gas-phase dissociative ionization e⁻ + MoCl4(OMe) → MoCl4⁺ + OCH3 + 2 e⁻ by ωB97M-V//ωB97X-D3(BJ) (remark: not checked against measurements) -> thermochemical threshold energy at 0 K 11.08 eV
the gas-phase ion-pair formation e⁻ + GaMe2(OiPr) → GaMe2⁺ + OiPr⁻ + e⁻ by B2GP-PLYP-D3(BJ)//ωB97X-D3(BJ) (remark: not checked against measurements) -> thermochemical threshold energy at 0 K 8.33 eV
gas-phase dissociative ionization e⁻ + CH2NMe2 → CH3N(CH)CH3⁺ + H + 2 e⁻, parent molecule: dimethylaminomethyl radical by PBE0-D3(BJ)//ωB97X-D3(BJ) (remark: not checked against measurements) -> thermochemical threshold energy at 0 K 10.46 eV
reaction IrOI(g) + e⁻ → IrI(g) + O⁻(g) by ωB97M-V//ωB97X-D3(BJ) (remark: not checked against measurements; unsure, as CCSD(T) disagrees; a ground state's spin is unsure; spin-contaminated) -> thermochemical threshold energy at 0 K 3.13 eV
the gas-phase dissociative electron attachment e⁻ + Ru(CO)(PMe3) → Ru(PMe3)⁻ + CO by PBE0-D3(BJ)//ωB97X-D3(BJ) (remark: not checked against measurements; a ground state's spin is unsure) -> thermochemical threshold energy at 0 K 1.94 eV
reaction RuS2(g) + e⁻ → RuS(g) + S⁻(g) by B2GP-PLYP-D3(BJ)//ωB97X-D3(BJ) (remark: not checked against measurements; a ground state's spin is unsure) -> thermochemical threshold energy at 0 K 1.95 eV
electron-induced loss of a singly charged hydrogen cation from gas-phase InH2Br leaving neutral InHBr and 2 free electrons by PBE0-D3(BJ)//ωB97X-D3(BJ) (remark: not checked against measurements) -> thermochemical threshold energy at 0 K 16.40 eV
gas-phase ion-pair formation e⁻ + guan → (CH3)2NC(N)NCH(CH3)2⁺ (rearranged) + iPr⁻ + e⁻, parent molecule: the neutral radical of the N,N'-diisopropyl-2-dimethylamidoguanidinato ligand by ωB97M-V//ωB97X-D3(BJ) (remark: not checked against measurements) -> thermochemical threshold energy at 0 K 8.33 eV
gas-phase dissociative ionization e⁻ + Hf(NMe2)2(OiPr) → Hf(NMe2)2 + OiPr⁺ (rearranged) + 2 e⁻ by ωB97M-V//ωB97X-D3(BJ) (remark: not checked against measurements) -> thermochemical threshold energy at 0 K 10.51 eV
dissociative electron capture by gaseous GeF3I to give GeF3⁻ and atomic iodine by PBE0-D3(BJ)//ωB97X-D3(BJ) (remark: not checked against measurements) -> thermochemical threshold energy at 0 K -0.93 eV
gas-phase dissociative electron attachment e⁻ + AlMe(NCO) → Al(NCO) + CH3⁻ by B2GP-PLYP-D3(BJ)//ωB97X-D3(BJ) (remark: not checked against measurements) -> thermochemical threshold energy at 0 K 1.55 eV
gas-phase ion-pair process e⁻ + SiCl(NH2)3 → SiCl(NH2)2⁺ + NH2⁻ + e⁻ by B2GP-PLYP-D3(BJ)//ωB97X-D3(BJ) (remark: not checked against measurements) -> thermochemical threshold energy at 0 K 10.20 eV